Simulation summary

A neutral Al-on-Co antisite (site 2 of 2) in TaCo6Al in P-6m2 (24-atom cell) was studied in HSE, where its D(E) averaged from about 0.4 eV below to about 0.4 eV above E_F equals 0.264 states/eV per atom, its spin polarisation in the vicinity of the Fermi level equals -8.08 %, its total spin magnetic moment of the cell equals 23.05 Bohr magnetons and its largest local spin magnetic moment μ_spin equals 1.737 Bohr magnetons.
a vacancy-ordered double perovskite potassium hexachlorotitanate(111) slab in Fm-3m (slab thickness = 22.5 Å) was studied in HSE, where its VBM depth below vacuum equals 7.7 eV.
A tungsten-for-molybdenum substitution (W_{Mo}) in Mo2 O10 Ta1 V1 in P4mm (1/4 substitution) was studied in r²SCAN (remark: doubtful: the cells may differ in a second way, such as a distortion that only some of them made, so their differences needn't come from the stated change), where its D(E) averaged from about 0.4 eV below to about 0.4 eV above E_F equals 0.208 states/eV per atom, its spin polarisation in the vicinity of the Fermi level equals 16.08 %, its total spin magnetic moment of the cell equals 2.906 Bohr magnetons and its largest local spin magnetic moment μ_spin equals 0.794 Bohr magnetons.
A sulfur-for-oxygen substitution (S_{O}) (site 3 of 4) in Mo1 O8 Ti1 V2 in Cmm2 (1/16 substitution) was studied in r2SCAN+D3(BJ)-ATM, where its D(E) averaged from about 0.4 eV below to about 0.4 eV above E_F equals 0.329 states/eV per atom, its spin polarisation in the vicinity of the Fermi level equals 95.84 %, its total spin magnetic moment of the cell equals 8 Bohr magnetons and its largest local spin magnetic moment μ_spin equals 1.544 Bohr magnetons.
Within r²SCAN, a Fe3 Ir1(100) slab in Pmmn (slab thickness = 8.0 Å) is found to have a D(E) averaged from about 0.2 eV below to about 0.2 eV above E_F of 0.802 states/eV per atom, a spin polarisation in the vicinity of the Fermi level of -52.60 % and a largest local spin magnetic moment μ_spin of 3.200 Bohr magnetons.
an Ag4 Al3(11-20) slab in R3m (slab thickness = 4.4 Å) was studied in HSE (remark: doubtful: it includes the strain energy of another functional's geometry), where its surface energy σ equals 1.0 J/m².
Within GGA-PBEsol, a Li1 P1 Sr1(11-20) slab in P-6m2 (slab thickness = 10.6 Å) is found to have a VBM depth below vacuum of 3.1 eV.
Within HSE, a zinc-for-cadmium substitution (ZnCd) (site 2 of 6) in cadmium(II) oxide (CdO) in P3m1 (1/24 substitution) (remark: doubtful: it includes the strain energy of another functional's geometry) is found to have a substitution energy E_sub of -0.8 eV.
Within PET-OMat-S (machine-learned potential), a strontium-for-barium substitution (SrBa) in Ba4 O3 in P-43m (1/16 substitution) is found to have a substitution energy E_sub of -0.2 eV.
Within HSE, the (11-20) surface of AlSnS2 in R-3m (6.9 Å film) is found to have a calculated energy band gap of 0.0 eV.
a La1 N1 Rh2 Si2(100) slab in I4/mmm (slab thickness = 4.0 Å) was studied in GGA-PBEsol, where its D(E) averaged from about 0.2 eV below to about 0.2 eV above E_F equals 0.588 states/eV per atom.
Within GGA-PBEsol, a zinc-for-copper substitution (ZnCu) (next to 4 Al and 10 Cu) in Al3 Cu7 Ru2 in P3m1 (14.3% Zn doping) is found to have a D(E) averaged from about 0.4 eV below to about 0.4 eV above E_F of 0.526 states/eV per atom.
Within GGA-PBEsol, a neutral yttrium vacancy (VY) (site 2 of 2) in La3 Lu1 O9 Y2 in P3m1 (45-atom cell, chemical potentials of the pure elements) is found to have an energy of formation of 12.4 eV.
The (100) surface of SrMn2C2 in I4/mmm (3.5 Å film) was studied in GGA-PBEsol, where its D(E) averaged from about 0.2 eV below to about 0.2 eV above E_F equals 0.658 states/eV per atom, its spin polarisation in the vicinity of the Fermi level equals -3.19 % and its largest local spin magnetic moment μ_spin equals 1.325 Bohr magnetons.
Within GGA-PBEsol, Al3 Nb2 Zn1 in P63/mmc is found to have a D(E) averaged from about 0.4 eV below to about 0.4 eV above E_F of 0.389 states/eV per atom.
Within TASK, Au1 K1 P1 Rb1 in Amm2 is found to have a calculated widest band gap in the vicinity of the Fermi level of 1.743 eV and a calculated gap between the highest occupied and lowest unoccupied levels of 1.743 eV.
Within HSE, the (100) surface of Be2SnSiP4 in I-4 (5.2 Å film) is found to have a calculated energy band gap of 0.7 eV.
a Ba1 Ge2 Mg1 Pt1(100) slab in I-4m2 (slab thickness = 4.4 Å) was studied in HSE, where its calculated energy band gap equals 0.0 eV.
Within PET-OMat-S (machine-learned potential), Ni8SiGe7 in R3 is found to have a modulus of rigidity (Hill average) of 25.08 GPa, an E_VRH of 70.74 GPa, a highest Gamma-point phonon wavenumber of the calculated cell of 347.2 cm-1, a formation energy referenced to the P213 phases of NiSi and NiGe of 5.867 meV per atom, a ν_VRH of 0.410 and a polycrystalline longitudinal sound velocity of 4.521 km s⁻¹.
Within HISS, a Ca2 O8 Ti3(110) slab in C2/m (slab thickness = 15.7 Å) is found to have a VBM depth below vacuum of 7.7 eV.
Ti6Ru5Ir in Immm was studied in MACE-MPA-0 (machine-learned potential), where its volume per atom equals 15 Å³ per atom.
Within HSE, a neutral titanium vacancy (VTi) (next to 3 C and 3 N) in C1 N4 Nb1 Ti4 in R-3m (40-atom cell, chemical potentials of the pure elements) (remark: doubtful: it includes the strain energy of another functional's geometry) is found to have an energy of formation of 5.3 eV.
Cl4 Pt2 S1 Te1 in P1 was studied in r2SCAN+rVV10, where its modulus of rigidity (Hill average) equals 13.19 GPa, its E_VRH equals 33.61 GPa, its formation energy referenced to the P-1 phases of PtTeCl2 and PtSCl2 equals 13.39 meV per atom and its ν_VRH equals 0.274.
A calcium-for-magnesium substitution (CaMg) in Mg1 Rh1 Y2 in P4/mmm (1/8 substitution) was studied in r2SCAN+rVV10+SOC, where its D(E) averaged from about 0.4 eV below to about 0.4 eV above E_F equals 0.721 states/eV per atom.
A neutral gallium vacancy (VGa) (5-fold site) in Ba1 Ga2 Ir1 Pt1 in P4/nmm (calculated in a cell of 30 atoms) was studied in r²SCAN, where its average outward displacement of the defect's nearest neighbors equals -0.062 angstrom and its maximum displacement of a host atom from its unrelaxed position equals 0.503 angstrom.
Within GGA-PBEsol, an arsenic-for-selenium substitution (AsSe) in Cu1 In2 S2 Se2 in C2 (1/10 substitution) is found to have a substitution energy E_sub of 1.0 eV.
Within GGA-PBEsol, an iron-for-aluminum substitution (FeAl) (site 2 of 5) in Al5 Ni3 Pt1 Ru1 in P4mm (1/20 substitution) is found to have a D(E) averaged from about 0.4 eV below to about 0.4 eV above E_F of 0.475 states/eV per atom, a spin polarisation in the vicinity of the Fermi level of -11.36 %, a total spin magnetic moment of the cell of 3.17 Bohr magnetons and a largest local spin magnetic moment μ_spin of 2.693 Bohr magnetons.
Within vdW-DF3-opt1, a (11-20)-cut slab of In1 Mg1 Zn1 (~9 Å thick) (remark: doubtful) is found to have a D(E) averaged from about 0.2 eV below to about 0.2 eV above E_F of 0.489 states/eV per atom.
a Cr1 Mo1(110) slab in Pm-3m (slab thickness = 10.5 Å) was studied in HSE12s, where its D(E) averaged from about 0.2 eV below to about 0.2 eV above E_F equals 0.562 states/eV per atom.
A lead-for-aluminum substitution (PbAl) in Al3 Au1 Ca3 Ge2 in P31m (1/9 substitution) was studied in r²SCAN, where its substitution energy E_sub equals 0.8 eV.
A (110)-cut slab of Ba3 Ge4 Zn2 (thickness t ≈ 8 Å (ordered-cell indices), Hg substitution at the outermost Zn sites) was studied in HSE12s, where its vacuum work function equals 3.0 eV.
Ni1 Ru4 in I4/mmm was studied in GGA-PBEsol, where its a equals 2.648 angstrom, its unit-cell edge length c equals 18.34 angstrom, its ρ_calc equals 11.96 g/cm3, its mean nearest-neighbour (NN) spacing equals 2.593 angstrom and its avg. distance from Ru to its 12 NNs equals 2.636 angstrom.